First-principles data

amorphous In-Ga-Zn oxide (In:Ga:Zn = 10:1:1), O atom (bonded to 3 In and 1 Zn; 2.74 Å from the defect) at an O vacancy holding two H (charge 0; as two H on metals; the missing O was bonded to 3 In and 1 Ga; nearest metals Ga at 1.8 Å, In at 2.3 Å, In at 2.4 Å, In at 2.5 Å and In at 3.6 Å) by LAK on r2SCAN geometries (remark: such values missed their lab check; a learned potential made the glass; includes a lasting rearrangement of the glass; the sign means little, as η is near 1) → quadrupole coupling C_Q of ¹⁷O -1.14 MHz
first transition state in the aqueous cleavage of the Si-O bond of Si(CH3)(OH)2-OSiH3 (a cluster model of a low-k organosilicate) by F⁻, 1 further explicit water, etchant at 1 mol/L, associative path; at this point: Si-F forms by B3LYP-D4/C-PCM → Si-O distance (bond to the leaving group) 1.691 Å, magnitude of the imaginary frequency 145 cm-1, Si-F distance (forming bond) 2.209 Å, angle between the forming bond and the bond to the leaving group 174 degrees
α-Al2O3 (space group R-3c), F on O's site next to Mg on Al's site, charge -1, spin 1/2, about C1 symmetry, nucleus: O with 4 Al at 1.86 to 1.99 Å, 1.9 Å from the atom with the most spin by HSE (remark: this charge is never the stable one) → net p spin on the atom (in its PAW sphere) 0.013 electrons
gas-phase dissociative electron attachment e⁻ + La(NH2)(NEtMe)2 → La(NH2)(NEtMe) + NEtMe⁻ by ωB97M-V//ωB97X-D3(BJ) (remark: not checked against measurements) → thermochemical threshold energy at 0 K 2.93 eV